{"compound": "tetragonal VMn2Si", "space_group": "P4/mmm", "system": "+1.5% biaxial strain in the (001) plane", "method": "LDA", "calculated E_gap [eV]": 0.00}